DFT results

| Formula | Case | Theory | Remark | Result |
|---|---|---|---|---|
| amorphous HfO2 with 6.7 OH per nm² | reaction [C6H6N]* + MoCl5 → Cl* + [C6H6N]MoCl4 at a full inhibitor layer of aniline (bound by aniline + OH* → C6H6N* + H2O; 4.2 per nm²), less one molecule per cell,, 1.19 nm² cell, gas at 10 Pa | transition-state theory on rev-vdW-DF2//r2SCAN+rVV10 | not checked against measurements; in the adsorbed product the ligand only bridges to the surface; one patch of a glass that a learned potential made; with estimated vibrations | log10 of the net rate per site in s⁻¹, ignoring competing reactions (250 °C) 1.7; log10 of the net rate per site in s⁻¹, ignoring competing reactions (400 °C) 1.0; log10 of the net rate per site in s⁻¹, ignoring competing reactions (550 °C) 0.6 |
| amorphous SiO2 surface with 4.1 F atoms per nm² | reaction F* + HfCl4 → Cl* + HfFCl3, at a gas pressure of 10 Pa, in a 1.45 nm² simulation cell | transition-state theory on optB88-vdW//r2SCAN+rVV10 | r2SCAN+rVV10 missed its lab check on sticking probabilities; an unconfirmed saddle; one patch of a glass that a learned potential made; the slab has a lower form; with estimated vibrations | log10 of the net rate per site in s⁻¹, ignoring competing reactions (150 °C) -4.7; log10 of the net rate per site in s⁻¹, ignoring competing reactions (250 °C) -3.9; log10 of the net rate per site in s⁻¹, ignoring competing reactions (350 °C) -3.3; log10 of the net rate per site in s⁻¹, ignoring competing reactions (450 °C) -2.8 |
| clean (110) facet of W | reaction Hf(NEtMe)4 → Hf(NEtMe)3* + NEtMe* (Hf(NEtMe)4 = tetrakis(ethylmethylamido)hafnium) at a full inhibitor layer of butanal (bound by butanal → C4H7O* + ½ H2; 4.0 per nm²), at a gas pressure of 10 Pa, in a 1.48 nm² simulation cell | transition-state theory on optB88-vdW//r2SCAN+rVV10 | not checked against measurements; from a constrained structure, not a true saddle; the final products' energy is unknown; the inhibitors move aside, over an unknown barrier; with estimated vibrations | log10 of the net rate per site in s⁻¹, ignoring competing reactions (150 °C) -46.8; log10 of the net rate per site in s⁻¹, ignoring competing reactions (250 °C) -39.2; log10 of the net rate per site in s⁻¹, ignoring competing reactions (350 °C) -34.0 |
| clean (0001) facet of Ru | reaction Ru(EtCp)(NC4H4) → C11H12NRu* + H* (by C-H scission; Ru(EtCp)(NC4H4) = (ethylcyclopentadienyl)(pyrrolyl)ruthenium) at a full inhibitor layer of acetic acid (bound by AcOH → C2H3O2* + ½ H2; 7.6 per nm²), less one molecule per cell,, at a gas pressure of 10 Pa, in a 1.57 nm² simulation cell | transition-state theory on optB88-vdW//r2SCAN+rVV10 | not checked against measurements; assumes that the H is carried off; the top may be a constrained point on the way into the layer; with estimated vibrations | log10 of the net rate per site in s⁻¹, ignoring competing reactions (150 °C) -13.8; log10 of the net rate per site in s⁻¹, ignoring competing reactions (250 °C) -11.4; log10 of the net rate per site in s⁻¹, ignoring competing reactions (350 °C) -9.8 |